Within r²SCAN, SiGe2S6 (Fdd2) is found to have a static dielectric constant of 6.0.
Within PBEsol, ZnSiGeO$_{5}$ (C2/c) is found to have a mean electronic relative permittivity of 3.708 and a long-wavelength refractive index (mean over directions) of 1.926.
CoYSi (P4/nmm) was studied in PBEsol, where its net magnetic moment equals 0.04 μB per atom.
Au$_{4}$AgBa$_{2}$As$_{3}$ (P$\bar{4}$m2) was studied in PET-OMAD-S (machine-learned potential), where its lowest optical phonon at the zone centre (negative if imaginary) equals -34.16 cm⁻¹.
Within PET-OMat-S (machine-learned potential), CuNiBa$_{2}$As$_{2}$ (P$\bar{6}$m2) is found to have a bulk modulus of 55 GPa.
ordered In$_{0.25}$Ga$_{0.5}$Al$_{0.25}$Sb$_{0.5}$As$_{0.5}$ (Cm) (-3% axial strain in the [001] direction) was studied in HSE06, where its computed smallest direct gap equals 0.829 eV, its energy relative to the unstrained cell equals 7.288 meV/atom and its uniaxial stress, positive in tension equals -2.822 GPa.
In$_{2}$CaTe$_{4}$ (I$\bar{4}$) was studied in PBEsol, where its formation energy equals -0.57 eV per atom.
Within vdW-DF3-opt1, La2ZnO2 (I4/mmm) is found to have a computed band gap of 0.00 eV.
GeSi$_{5}$C$_{6}$ (P31m) was studied in mBEEF, where its volume equals 10.5 Å³ per atom.
Within r²SCAN, RhNb (P4/mmm) (under biaxial strain of -0.8% in the (100) plane) (remark: without LO-TO splitting) is found to have a highest zone-center phonon frequency of 224 cm⁻¹.
Sc3InN4 (I4/mmm) (at 1.5 GPa) was studied in evGW@r²SCAN, where its computed smallest direct gap equals 2.059 eV.
Sc$_{2}$TeSeH$_{2}$ (P$\bar{6}$m2) was studied in MS2 (remark: doubtful: it includes the strain energy of another functional's geometry), where its formation energy equals -1.21 eV per atom.
ordered Ba$_{0.2}$Sr$_{0.8}$ (R$\bar{3}$m) was studied in r²SCAN, where its density of states within about 0.2 eV of the Fermi level equals 1.373 states/eV per atom, its Drude plasma energy (mean over directions) equals 1.933 eV, its Drude plasma energy (in the basal plane) equals 1.856 eV, its Drude plasma energy (along c) equals 2.079 eV, its resistivity times mean free path, ρλ (mean over directions) equals 37.27 10⁻¹⁶ Ω m² and its resistivity times mean free path, ρλ (in the basal plane) equals 41.35 10⁻¹⁶ Ω m².
PtPdMg$_{2}$Sr$_{2}$Si$_{4}$ (C222) (under biaxial strain of +2.25% in the (100) plane, other dimensions fixed) was studied in r²SCAN, where its density of states within about 0.2 eV of the Fermi level equals 0.317 states/eV per atom, its energy relative to the unstrained cell equals 12.23 meV/atom and its mean in-plane stress, positive in tension equals 4.231 GPa.
AlCuPdRh (F$\bar{4}$3m) (pressurized to 3 GPa) was studied in SOGGA, where its density of states within about 0.2 eV of the Fermi level equals 0.288 states/eV per atom and its mean Fermi velocity equals 6.063 10⁵ m/s.
Within SOGGA, AuMo$_{2}$C (R$\bar{3}$m) (in the Nb$_{2}$AuC lattice) is found to have a density of states within about 0.2 eV of the Fermi level of 0.688 states/eV per atom and a mean Fermi velocity of 3.845 10⁵ m/s.
Within rMS-RPBEl, Ag$_{2}$Rh$_{3}$Sb (P$\bar{3}$m1) (under biaxial strain of -1.2% in the (0001) plane) is found to have a density of states within about 0.2 eV of the Fermi level of 0.865 states/eV per atom.
Al$_{3}$Y$_{4}$N$_{7}$ (R3m) was studied in PBEsol, where its computed band gap equals 0.18 eV.
ordered Sn$_{0.5}$Ge$_{0.5}$O$_{2}$ (I$\bar{4}$m2) (under biaxial strain of -1% in the (001) plane) was studied in SCAN+rVV10, where its energy relative to the unstrained cell equals 2.517 meV/atom and its mean in-plane stress, positive in tension equals -2.794 GPa.
AgCuHgSiTe4 (I-4) was studied in PBEsol, where its volume equals 28.9 Å³ per atom.
Ga$_{2}$PtSr (R$\bar{3}$m) was studied in r²SCAN+SOC (remark: doubtful: it includes the strain energy of another functional's geometry), where its formation energy equals -0.74 eV per atom.
Within HSE06, Cu$_{2}$AgPS$_{4}$ (Pmn2$_{1}$) (+0.8% axial strain in the [010] direction) is found to have a computed band gap of 2.44 eV.
Within PBEsol, Cu$_{3}$Nb (P4/mmm) (remark: without LO-TO splitting) is found to have a highest zone-center phonon frequency of 254 cm⁻¹.
Within r²SCAN, Mo$_{4}$Ta$_{3}$ (R$\bar{3}$m) is found to have a resistivity from phonons at 300 K (in the basal plane) of 4.884 μΩ cm, a resistivity from phonons at 300 K (along c) of 6.028 μΩ cm, an electron-phonon coupling constant λ of 0.213 and an electrons' mean free path at 300 K of 19.27 nm.